Computed values

With DFT-HSE06, we obtain for CoH6C4O6 (P21/c, No. 14) a calculated minimum direct energy gap of 4.76 eV.

With r2SCAN+U, we obtain for Hg2MgSe3 (Imm2, No. 44) a formation energy of -0.65 eV/atom.

Calculations on CdSiP2 chalcopyrite with the relaxation of a second structure type (r2SCAN) yield a DFT Eg(α-NaFeO2 type) − Eg(original phase) of -1.61 eV and a volume change on transformation to the α-NaFeO2-type structure of -18.2 %.

Calculations on TlSe-type InTlTe2 (I4/mcm, No. 140) with HSE06+D3 yield a net magnetization of 0.00 μB/atom.